{"formula": "CaF2-type CoSi2(110) with a single adsorbed N atom per supercell", "case": "120 Å² surface cell", "xc": "r2SCAN meta-GGA", "remark": "the bare face reconstructs in this cell", "d(Co–N), mean over bonds between added atoms and substrate [angstrom]": 2.16, "d(Si–N), mean over bonds between added atoms and substrate [angstrom]": 1.66}
{"formula": "InGaZnO4 quenched into the amorphous state at 270 K ps⁻¹", "case": "In atom (bonded to 6 O; to 5 O without the defect; 3.84 Å from the defect) at an O vacancy holding two H (charge 0; as two H on metals; the missing O was bonded to 2 In and 1 Ga; nearest metals Ga at 1.8 Å, In at 2.3 Å, Zn at 2.8 Å, In at 2.9 Å and Zn at 3.5 Å)", "xc": "HSE06 on r2SCAN geometries", "remark": "such values missed their lab check, which had only other elements; a learned potential made the glass; includes a lasting rearrangement of the glass", "¹¹⁵In NQCC (C_Q) [MHz]": 207}
{"formula": "amorphous In-Zn-O with In:Zn = 1:3", "case": "Zn atom (bonded to 4 O; 2.33 Å from the defect) at interstitial H (charge +1; as a hydroxyl; nearest metals Zn at 2.3 Å, In at 2.7 Å, Zn at 2.7 Å, Zn at 2.8 Å and In at 2.8 Å)", "xc": "LAK on r2SCAN geometries", "remark": "such values missed their lab check; a learned potential made the glass", "⁶⁷Zn quadrupolar coupling constant C_Q [MHz]": 27.8}
{"formula": "post-reaction complex of the ligand exchange WOCl4 + Zn(C2H5)2 → WO(C2H5)Cl3 + Zn(C2H5)Cl in the gas phase", "case": "singlet", "xc": "ωB97X-D3(BJ)", "zinc–chlorine distance for the bond that the reaction forms [angstrom]": 2.31, "Zn-Cl MBO (bond formed on reaction)": 0.58}
{"formula": "m-HfO2", "case": "H–H complex (H_i–H_i), charge +1, spin 1/2, about C1 symmetry, nucleus: Hf with 7 O at 2.06 to 2.25 Å, 3.2 Å from the atom with the most spin", "xc": "PBEsol on HSE06 geometries", "remark": "this charge is never the stable one", "net spin within the atom's Voronoi cell [electrons]": 0.131}
{"formula": "gas-phase dissociative ionization e⁻ + HfCl4(NCMe) → HfCl4 + MeCN⁺ + 2 e⁻", "case": "NCMe: acetonitrile", "xc": "B2GP-PLYP-D3(BJ)//ωB97X-D3(BJ)", "remark": "not checked against measurements", "reaction threshold energy from thermochemistry at 0 K [eV]": 12.87}
{"formula": "gas-phase abstraction pathway from TaCl5 + CH3 to TaCl4 + CH3Cl", "xc": "ωB97X-D3(BJ)", "r(Ta–Cl) of the reacting bond in the first reactant [angstrom]": 2.27, "Mayer bond order of the reacting Ta-Cl bond in the first reactant": 1.22, "q(Ta) (Hirshfeld, reactant 1) [e]": 0.61}
{"formula": "splitting of SiClCH3* into CH3* and SiCl* on the TaSi2(10-12) surface with silicon as the outermost layer", "xc": "harmonic transition-state theory on r2SCAN+rVV10//rev-vdW-DF2", "remark": "the same calculation in rev-vdW-DF2 missed its lab check on barriers; a lower path, on which other bonds change too, may exist", "lg(k_fwd/s⁻¹) at 200 °C": -1.3, "lg(k_fwd/s⁻¹) at 300 °C": 1.2, "lg(k_fwd/s⁻¹) at 400 °C": 2.9, "lg(k_rev/s⁻¹) at 300 °C, site-normalised, unit coverages": -2.2}
{"formula": "wurtzite-type AlN with gallium substituted on 16.7% and yttrium on 16.7% of the cation sites", "case": "stress-free, one quasi-random Al32Ga8Y8N48 cell, single domain", "xc": "DFT-LDA", "remark": "the same calculation in r2SCAN+rVV10 missed its lab check", "piezoelectric charge coefficient (d33) [pm/V]": 10.0, "piezoelectric charge coefficient (d31) [pm/V]": -4.3, "piezoelectric charge coefficient (d15) [pm/V]": -4.9, "d33,f (clamped film, along c) [pm/V]": 6.40}
{"formula": "Si", "case": "Se–Se complex (Se_Si–Se_Si), charge +2, atom: Se with 3 Si at 2.39 to 2.40 Å, part of the defect", "xc": "r2SCAN ΔSCF", "remark": "such values missed their lab check, which had only other elements; one k-point can split like atoms by about 0.3 eV", "initial-state component of the Se 3d XPS chemical shift, referenced to selenium substituting for silicon in the 0 charge state [eV]": 0.14}
{"formula": "amorphous Si3N4 with surface densities of 4.3 NH2 and 4.3 NH per nm²", "case": "reaction [C4H10O3Si]H* + HfCp(NMe2)3 → [C4H10O3Si]Hf(C5H5)(NMe2)2* + HNMe2 (HfCp(NMe2)3 = (cyclopentadienyl)tris(dimethylamido)hafnium) at a full inhibitor layer of butyltrihydroxysilane (bound by Si(nBu)(OH)3 + NH2* → SiC4H11O3* + NH3; 3.4 per nm²), 1.16 nm² cell", "xc": "optB88-vdW//r2SCAN+rVV10", "remark": "not checked against measurements; an unconfirmed saddle; its edge-sharing tetrahedra may be unusually reactive; one patch of a glass that a learned potential made; the slab has a lower form", "apparent barrier (transition state vs. separated reactants) [eV]": -0.29, "Ea from the adsorbed state [eV]": 0.75}
{"formula": "cadmoselite (CdSe)", "case": "P dopant on a Cd site (P_Cd)", "xc": "HSE06 hybrid DFT", "r_min(P–Se), charge state q = +3 [angstrom]": 2.24, "off-centre displacement of the P atom at charge +3 [angstrom]": 0.01, "r_min(P–Se), charge state q = +1 [angstrom]": 2.31, "off-centre displacement of the P atom at charge +1 [angstrom]": 1.61}
{"formula": "HCHO adsorbed on Si-terminated MnP-type RhSi(011) (axes b < a < c)", "xc": "optB88-vdW//rev-vdW-DF2", "remark": "the same calculation in rev-vdW-DF2 missed its lab check", "chemisorption or physisorption energy (negative if bound) [eV]": -1.62, "energy of formation from CH4(g), H2O(g) and H2(g) [eV]": 0.65}
{"formula": "Ir(111)-(2×2)-O (θ = 1/4, fcc sites)", "case": "Si atom (in C4H12NSi; bonded to N and 2 C, and to O of the surface) of reacted SiMe3(NMe2) (split into C4H12NSi (on Ir and O) and CH3 (on O)), coverage 0.98 per nm²", "xc": "r2SCAN on r2SCAN+rVV10 geometries", "remark": "other products may be lower", "initial-state Bader charge of Si (no core hole) [e]": 2.93, "Bader charge of Si with the core hole (hole charge included) [e]": 2.40, "Bader electrons gained by the adsorbate upon core-hole creation (overestimates the charge transfer)": 0.51}
{"formula": "amorphous In-Ga-Zn-O (In:Ga:Zn = 5:1:6)", "case": "Zn atom (bonded to 3 O; to 4 O without the defect; 3.43 Å from the defect) at interstitial H (charge -1; as a hydroxyl; nearest metals Zn at 2.4 Å, Ga at 2.5 Å, Zn at 2.6 Å, In at 2.8 Å and In at 3.0 Å)", "xc": "LAK on r2SCAN geometries", "remark": "such values missed their lab check; a learned potential made the glass; it may ionize in a larger cell; metals trap two of the electrons, and in HSE06 such forms are almost never as stable as charge +1", "⁶⁷Zn quadrupolar coupling constant C_Q [MHz]": 17.6}
{"formula": "two layers of pseudomorphic Ir on Rh(111)", "xc": "RPBE", "remark": "the added element's arrangement is assumed", "electron work function [eV]": 5.35}